Simulation summary

When a neutral Sr interstitial in SrCa2PbTe4 [P2/m] (32-atom cell) is calculated with HSE12s, the calculated widest band gap in the vicinity of the Fermi level is 1.093 eV and the calculated electronic gap between occupied and empty levels is 1.093 eV.

We ran DFT-r2SCAN on a thin (100)-oriented layer of Rh5Ge3 (approx. thickness 14 Å, Pd instead of the outermost Rh) and found that its E_vac − EF is 4.47 eV.

When an Al dopant on a Ga site in La3Ga4Cl [#140] (1 in every 16 substituted) is calculated with AM05, the DOS within ~0.4 eV of EF is 0.419 states/eV per atom.

We ran DFT-r2SCAN on Ba2TmCu3O6 [#123] and found that its DOS within ~0.4 eV of EF is 0.590 states/eV per atom, its spin polarization near the Fermi level is -39.32 % and its largest local spin magnetic moment μ_spin is 1.811 Bohr magnetons.

When a Te dopant on a S site (6-fold site) in Nb3S4 [#176] (1 in every 16 substituted) is calculated with BEEF-vdW, the DOS within ~0.4 eV of EF is 0.469 states/eV per atom.

When Bi substituting for Sn in NbSnS2Se2 [P-3m1] (1 in 4) is calculated with SevenNet-0 (machine-learned potential) (remark: doubtful: it includes the strain energy of another functional's geometry), the substitution energy E_sub is 0.99 eV.

When Ni2HfGe2(100) [#129] (film 3.8 angstroms in thickness) is calculated with DFT (LDA) (remark: doubtful: it includes the strain energy of another functional's geometry), the E_surf is 1.56 J/m^2.

When Fe2Ga2S5 [#194] is calculated with rVV10 (remark: not the ground state), the net spin moment is 0.73 μB per atom.

When Co6PdNi(11-20) [#156] (film 5.0 angstroms in thickness) is calculated with DFT-PBEsol (remark: doubtful), the spin polarization near the Fermi level is -69.88 %.

When TiMn2Al [Fm-3m] is calculated with DFT-r2SCAN (remark: doubtful), the net spin moment is 0.96 μB per atom.

We ran DFT (LDA) on a neutral P vacancy defect (6-fold site) in CaRu6P4 [#187] (33 atoms per supercell) and found that its DOS within ~0.4 eV of EF is 0.755 states/eV per atom.

When BiI2Br [#1] is calculated with PET-OMAD-S+D3(BJ) (machine-learned potential), the average volume per atom is 36.0 Å³ per atom.

We ran DFT-HSE06 on a neutral Ga antisite on the As site in Ga4NP2As [#115] (32 atoms per supercell) and found that its calculated electronic gap between occupied and empty levels is 0.000 eV and its largest local spin magnetic moment μ_spin is 0.000 Bohr magnetons.

When La2AgCu [#31] is calculated with r²SCAN+SOC, the DOS within ~0.2 eV of EF is 0.666 states/eV per atom.

We ran DFT-r2SCAN on a neutral Ga vacancy defect in Ca2InGaN2 [#99] (24 atoms per supercell) and found that its DOS within ~0.4 eV of EF is 0.299 states/eV per atom.

When MgGa12 [#204] is calculated with DFT-r2SCAN, the DOS within ~0.4 eV of EF is 0.362 states/eV per atom.

When Sn2Si7C(11-20) [#160] (film 5.8 angstroms in thickness) is calculated with DFT (LDA), the E_surf is 1.31 J/m^2.

When a Ga dopant on a Pb site in Ca5Pb3 [#193] (1 in every 12 substituted) is calculated with r²SCAN+SOC, the DOS within ~0.4 eV of EF is 0.537 states/eV per atom.

When Cu4InSn2Bi [Pmm2] is calculated with r²SCAN+SOC, the DOS within ~0.4 eV of EF is 0.324 states/eV per atom.

We ran DFT-r2SCAN on LaFeGe3(100) [#107] (film 8.6 angstroms in thickness) (remark: doubtful) and found that its E_vac − EF is 3.81 eV.

We ran DFT-HSE06 on Mn5Si3 [#193] and found that its DOS within ~0.4 eV of EF is 0.305 states/eV per atom.

When a neutral In vacancy defect (site 1 of 4) in In4Al3P4As3 [#1] (28-atom simulation cell, with respect to the elemental phases) is calculated with vdW-DF2, the ΔEf is 2.95 eV.

We ran DFT-r2SCAN on Ti4VAl2C3 [#166] and found that its cell parameter a is 3.041 Å and its unit cell dimension c is 47.89 Å.

We ran DFT-HSE06 on a (100) film of Ca3Mg2Zn2 (about 11 Å thick (on the ordered crystal's own axes)) and found that its E_vac − EF is 3.17 eV.